Crystal	Space group	System	Theory	Remark	Result
La2InTe	P4/mmm	(110) surface	r2SCAN+rVV10	-	E<sub>vac</sub> − E<sub>F</sub> 2.98 eV
tetragonal RbLiSe (rubidium lithium selenide)	P4/nmm	-	HSE06	-	largest principal value of the lattice thermal conductivity tensor at room temperature (HSE06, phonon BTE) 2.14 W/mK
rhombohedral Ti<sub>2</sub>Ni<sub>3</sub>Cu<sub>3</sub> intermetallic	R32	-	r2SCAN	-	magnetization M 0.00 Bohr magnetons per atom
monoclinic Ce<sub>2</sub>CoSi<sub>2</sub> (cerium cobalt silicide)	C2/m	-	r2SCAN	the magnetic order is undecided	magnetization M 0.18 Bohr magnetons per atom
parkerite-type Ni<sub>3</sub>Bi<sub>2</sub>Se<sub>2</sub>	-	-	r2SCAN+rVV10	-	hyperbolic bandwidth 0.00 eV; chroma 1; CIELAB lightness 77; CIELAB red–green component 1; b* 1; plasma energy (minimum over polarisation directions) 3.17 eV
rhombohedral ZnSbO<sub>3</sub>	R3	-	r2SCAN	-	ρ<sub>calc</sub> 6.58 g cm⁻³; decomposition energy ΔE<sub>d</sub> (compound minus competing phases) 174 meV per atom; E<sub>coh</sub> per atom 3.90 eV per atom
CdZn3S4	P-43m	-	Boltzmann equation in the hybrid HSE06	-	κ<sub>C</sub>/(κ<sub>P</sub> + κ<sub>C</sub>) at room temperature (phonon BTE, HSE06) 1.12 %; ratio of maximum to minimum directional lattice thermal conductivity at room temperature from the Boltzmann transport equation with HSE06 1.00; lowest principal lattice thermal conductivity (LTC) at room temperature from an HSE06 phonon BTE calculation 16.43 W/mK; average phonon linewidth as a percentage of frequency at room temperature from a BTE calculation at the HSE06 level 1.55 %; average lattice thermal conductivity at room temperature (HSE06) 16.4 W/mK
orthorhombic Zr<sub>3</sub>NiH (zirconium nickel hydride)	Cmcm	-	r2SCAN	-	incompressibility 121 GPa